Calculated properties

CuFeO(OH)₂F (Cc) / r2SCAN / density 4.59 g/cm³ / energy above competing phases 15 meV/atom / cohesive energy 4.19 eV/atom
ScNbC2 (P4/mmm), (001) surface / r2SCAN / surface energy 1.5 J/m²
LiLuSn (F4̄3m) / r2SCAN / density 6.12 g/cm³ / cohesive energy 3.53 eV/atom
KPt₅Si₃ (Cmcm) / r2SCAN / formation energy -0.7 eV per atom